Calculations on Mn2LuPbTe8 [P4mm, no. 99] (wavelength: 633, thickness: 10) with r²SCAN+rVV10 yield an a* (redness/greenness) of 14, a b* value of -18, a C* of 23, a solar absorptivity of a planar surface of 47 %, a T_vis (daylight, 10 nm thick film) of 68 % and a hyperbolic bandwidth of 1.66 eV.